DFT results

PBEsol ΔSCF on r²SCAN+rVV10 geometries run on hydroxylated anatase TiO2(001) slab with 4.7 terminally bound OH per nm² of surface, surface Ti atom (bonded to 4 O, and to O of the adsorbate; 1.4 Å below the adsorbate-free surface's top heavy atom) beside adsorbed atomic O, 0.78 nm⁻² coverage (remark: the real surface's full reconstruction is left out; its calibration, in a metal, may not carry over; a bond of the surface opens; less sure for a transition metal in a compound) finished: Ti 2p3/2 binding energy (referenced to the vacuum level of the adsorbate-free surface, calibrated to one measured line) = 462.69 eV